crystal, space group, method, remark, result
CrAlSi, Fdd2, r2SCAN, -, elastic stiffness C44 81.2 GPa; elastic stiffness C55 109 GPa; elastic stiffness C66 105 GPa
Sn2InHf9, "P4/mmm, #123", r2SCAN, -, hyperbolic window width 0.00 eV; average interband dielectric loss factor ε″ over the 800–2500 nm band 48
Sr3Pd2Ga4, C2/m, r2SCAN, "metallic, and in good metals electrons carry most of the heat", bulk modulus divided by modulus of rigidity 2.45; longitudinal wave speed cL 3.69 km s⁻¹; transverse elastic wave velocity vt 1.90 km s⁻¹; mean sound velocity vm 2.13 km s⁻¹; Debye temp. 217 K; κ_min 0.49 W/m·K
Sc2OI3, "C2/m, #12", r2SCAN+rVV10, -, occupation n_3d per Sc atom 1.5; centroid of the occupied Sc 3d PDOS (E_VBM = 0) -3.54 eV; occupation n_2p per O atom 4.9; centroid of the occupied O 2p PDOS (E_VBM = 0) -5.93 eV; occupation n_5p per I atom 5.3; centroid of the occupied I 5p PDOS (E_VBM = 0) -3.54 eV
verbeekite (PdSe2), -, r2SCAN, -, bulk modulus 54 GPa
BaRuRhAs2, I-4m2, r2SCAN, -, average interband dielectric loss factor ε″ over the 800–2500 nm band 12
Yb2NiOs3, R-3m, r2SCAN, -, Fermi-level density of states g(EF) in the presence of SOC 2.11 per eV per atom
Ir2CeB2, "Fddd, #70", r2SCAN, -, occupation n_5d per Ce atom 2.0; Ce 5d-band center vs. EF (occupied states) -3.33 eV; occupation n_4f per Ce atom 1.2; Ce 4f-band center vs. EF (occupied states) -0.53 eV; occupation n_5d per Ir atom 7.8; Ir 5d-band center vs. EF (occupied states) -4.12 eV